Within r2SCAN, ScAlF$_6$ in Fm$\bar{3}$m is found to have a static relative permittivity of 5.7. Within r2SCAN, ordered Mg$_{0.5}$Cd$_{0.25}$Zn$_{0.25}$Se in Cm (-1.6% biaxial strain in the (001) plane) is found to have a static relative permittivity of 8.0. Within r2SCAN, CdSiN$_2$ in I$\bar{4}$2d is found to have a static relative permittivity of 11.0. LiZn$_2$AlO$_4$ in I$\bar{4}$2m was studied in PBEsol, where its static relative permittivity equals 7.6. Within r2SCAN, kesterite ZnAg2GeS4 in I-4, #82 is found to have a static relative permittivity of 9.2. Ga$_2$BP$_3$ in Cmc2$_1$ (+0.75% uniaxial strain along [010]) was studied in PBEsol, where its static relative permittivity equals 12.4. Within PBEsol, KLi$_2$LaP$_2$ in P$\bar{3}$m1 is found to have a static relative permittivity of 20.2. Within r2SCAN, Fr2CsScF6 in I4/m is found to have a static relative permittivity of 9.3. gallium nitride in R3m (at 5 GPa) was studied in r2SCAN, where its static relative permittivity equals 9.6. In the lab, GaN (P63mc) at ambient pressure shows a static permittivity of 10 (300 K). Within PBEsol, ordered Na$_{0.75}$Li$_{0.25}$HSe in P1 is found to have a static relative permittivity of 5.3. ordered SrTe$_{0.6}$S$_{0.2}$Se$_{0.2}$ in Cm was studied in PBEsol, where its static relative permittivity equals 12.3. Within r2SCAN, Na$_2$LuScSeS$_3$ in Pm is found to have a static relative permittivity of 13.8. Within PBEsol, Ge6SiO8 in F-43m is found to have a static relative permittivity of 12.3. Within PBEsol, CsHO in Cmc2$_1$ is found to have a static relative permittivity of 12.7. Within r2SCAN, Cs$_2$AuAs in Cmcm (at 6 GPa) (remark: doubtful) is found to have a static relative permittivity of 11.2. mercuric oxide in P3$_2$21 was studied in r2SCAN, where its static relative permittivity equals 9.7. Experimentally, HgO (red, Pnma) has a static permittivity of 12.6 (298 K, at 100 kHz). LiLa$_2$CuO$_2$S$_2$ in P$\bar{4}$m2 (+0.8% biaxial strain in the (100) plane) was studied in r2SCAN, where its static relative permittivity equals 19.5. Within r2SCAN, ordered LiScSe$_{1.5}$Te$_{0.5}$ in C2 is found to have a static relative permittivity of 7.8. Al$_2$SiO$_5$ in Cmcm was studied in PBEsol, where its static relative permittivity equals 11.2. As measured, Al2SiO5 (sillimanite, Pnma) has a static permittivity of 11 (298 K). ordered CsIn$_{0.5}$Ga$_{0.5}$H$_2$ in Amm2 was studied in PBEsol (remark: doubtful), where its static relative permittivity equals 10.0. CuBC4N4 in P-43m (-2.4% biaxial strain in the (111) plane) was studied in PBEsol, where its static relative permittivity equals 3.5. Within PBEsol, Ba$_3$Sr$_4$O$_7$ in Immm (-1.2% uniaxial strain along [001]) is found to have a static relative permittivity of 60.8. Within PBEsol, ScAuO$_2$ in P6$_3$/mmc is found to have a static relative permittivity of 14.9. Rb$_2$AgRhF$_6$ in Fm$\bar{3}$m was studied in PBEsol (remark: doubtful), where its static relative permittivity equals 8.9. Within PBEsol, CaMg$_2$Al$_2$Se$_6$ in P1 is found to have a static relative permittivity of 8.8. Within PBEsol, Al$_2$HfO$_5$ in Cmcm (remark: doubtful: two programs disagree under PBEsol) is found to have a static relative permittivity of 21.4. Within PBEsol, Zn$_3$TeS$_2$ in I2$_1$2$_1$2$_1$ (+2% biaxial strain in the (001) plane) (remark: doubtful) is found to have a static relative permittivity of 18.5. RbLaIn2Cl6 in R3 was studied in PBEsol, where its static relative permittivity equals 12.1. Ca6SSeTe4 in C2/m, no. 12 was studied in PBEsol, where its static relative permittivity equals 12.8. ordered Sr$_{0.25}$Ca$_{0.75}$O in Pm$\bar{3}$m (+3% biaxial strain in the (001) plane) was studied in r2SCAN+D3(BJ)-ATM, where its static relative permittivity equals 26.9. Within PBEsol, Ba$_2$LaTaO$_6$ in C2/m (-1% biaxial strain in the (001) plane) is found to have a static relative permittivity of 36.4. When unstrained Ba2LaTaO6 (phase not stated) is measured, the static permittivity is 37.1 (ceramic, microwave frequency). Li$_2$YO$_6$I in R$\bar{3}$ was studied in r2SCAN, where its static relative permittivity equals 12.9.